According to r2SCAN+rVV10, SiTe in Cmc2$_{1}$, No. 36 has an electron effective mass of 0.23 m_e.